Calculated properties

Q: What does r2SCAN meta-GGA give for Mo$_2$O$_4$Sr (space group P1)?
A: The density is 6.28 g/cm³, the energy above competing phases is 72 meV/atom and the cohesive energy is 5.79 eV/atom.

Q: What does r2SCAN meta-GGA give for Co3Ni4Pt (space group Pmmm)?
A: The density is 11.08 g/cm³, the energy above competing phases is 33 meV/atom, the cohesive energy is 4.84 eV/atom and the states at Fermi level is 0.78 per eV per atom.

Task: estimate the r2SCAN meta-GGA result for GaGe3N5 (space group P1).
Answer: density 5.41 g/cm³, energy above competing phases 109 meV/atom and cohesive energy 4.43 eV/atom

Q: What does r2SCAN+rVV10 give for AlGa$_2$SbTe$_6$ (space group P1) (without spin polarization)?
A: The density is 5.50 g/cm³ and the cohesive energy is 3.10 eV/atom.

Q: What does r2SCAN+rVV10 give for BiMnRhSe$_4$ (space group P2/c)?
A: The density is 7.20 g/cm³, the energy above competing phases is 169 meV/atom, the cohesive energy is 3.68 eV/atom and the states at Fermi level is 0.12 per eV per atom.

Q: What does r2SCAN meta-GGA give for CaCu5-type Cu$_5$Y (space group P6/mmm)?
A: The density is 7.74 g/cm³, the cohesive energy is 4.13 eV/atom and the states at Fermi level is 0.467 per eV per atom.

Task: estimate the r2SCAN+rVV10 result for CeCs$_2$O$_3$ (space group Cmc2$_1$).
Answer: density 5.36 g/cm³, energy above competing phases -32 meV/atom and cohesive energy 4.98 eV/atom

Q: What does r2SCAN meta-GGA give for MnPtGa4 (space group R-3m)?
A: The density is 8.46 g/cm³, the cohesive energy is 3.68 eV/atom and the states at Fermi level is 0.355 per eV per atom.

Task: estimate the r2SCAN+rVV10 result for PtS$_2$Zn (space group P4$_2$/mmc).
Answer: density 7.11 g/cm³, energy above competing phases 101 meV/atom and cohesive energy 4.13 eV/atom

Task: estimate the r2SCAN+U result for BaNi2TiO6 (space group Cm).
Answer: density 5.69 g/cm³ and energy above competing phases 30 meV/atom

Q: What does r2SCAN meta-GGA give for Ga$_3$H$_4$K$_4$MnO$_{12}$ (space group P$\bar{4}$)?
A: The density is 3.04 g/cm³, the energy above competing phases is 53 meV/atom and the cohesive energy is 4.07 eV/atom.

Task: estimate the r2SCAN meta-GGA result for B$_2$Co$_3$W (space group R$\bar{3}$m).
Answer: density 11.33 g/cm³, energy above competing phases 107 meV/atom, cohesive energy 5.93 eV/atom and states at Fermi level 0.44 per eV per atom

Q: What does r2SCAN meta-GGA give for GeMg$_2$Sr (space group P6$_3$/mmc)?
A: The density is 3.29 g/cm³, the energy above competing phases is 249 meV/atom, the cohesive energy is 2.51 eV/atom and the states at Fermi level is 0.18 per eV per atom.

Q: What does r2SCAN meta-GGA give for Mo$_9$Si (space group P$\bar{4}$m2) (without spin polarization)?
A: The density is 9.63 g/cm³, the cohesive energy is 5.58 eV/atom and the states at Fermi level is 0.50 per eV per atom.

Task: estimate the r2SCAN meta-GGA result for N$_3$RhTi$_4$ (space group P6$_3$/mmc).
Answer: density 6.42 g/cm³, cohesive energy 6.42 eV/atom and states at Fermi level 0.441 per eV per atom

Task: estimate the r2SCAN meta-GGA result for Ta7Si (space group Cmcm).
Answer: density 15.29 g/cm³, energy above competing phases 61 meV/atom, cohesive energy 7.73 eV/atom and states at Fermi level 0.88 per eV per atom

Q: What does r2SCAN+rVV10 give for pyroxene-type BiGaO$_3$?
A: The density is 7.90 g/cm³, the energy above competing phases is 16 meV/atom and the cohesive energy is 4.53 eV/atom.

Task: estimate the r2SCAN meta-GGA result for AuBS$_2$ (space group Cc).
Answer: density 6.95 g/cm³ and cohesive energy 4.04 eV/atom

Task: estimate the r2SCAN+rVV10 result for Be$_3$Bi$_2$P$_4$ (space group P2$_1$2$_1$2).
Answer: density 5.23 g/cm³, energy above competing phases 97 meV/atom, cohesive energy 3.63 eV/atom and states at Fermi level 0.07 per eV per atom

Task: estimate the r2SCAN meta-GGA result for GeMnN$_3$Zr (space group P6$_3$mc).
Answer: density 5.97 g/cm³, energy above competing phases 175 meV/atom, cohesive energy 5.30 eV/atom and states at Fermi level 0.23 per eV per atom

Task: estimate the r2SCAN+U+rVV10 result for Ga$_2$O$_4$SnV (space group P2/c).
Answer: density 5.20 g/cm³, energy above competing phases 90 meV/atom and states at Fermi level 0.05 per eV per atom

Task: estimate the r2SCAN meta-GGA result for CaNaO$_4$V (space group Cmcm).
Answer: density 3.05 g/cm³, energy above competing phases 13 meV/atom and cohesive energy 5.59 eV/atom

Task: estimate the r2SCAN meta-GGA result for CoCr$_2$Sc (space group Pmma).
Answer: density 6.04 g/cm³, energy above competing phases 34 meV/atom, cohesive energy 4.05 eV/atom and states at Fermi level 0.23 per eV per atom

Task: estimate the r2SCAN meta-GGA result for B$_2$IrOs$_4$ReSc$_2$ (space group P4/mbm).
Answer: density 15.39 g/cm³, cohesive energy 7.27 eV/atom and states at Fermi level 0.35 per eV per atom